According to B3LYP-D4/C-PCM with no outer waters, aqueous [WOF4(H2O)]⁻ (distorted octahedral, doublet) has a minimum bond length r_min(W–F) of 1.963 Å, a max. W-F bond distance of 1.968 Å, a W–O_oxo distance of 1.714 Å and a W–OH2 bond length of 2.383 Å.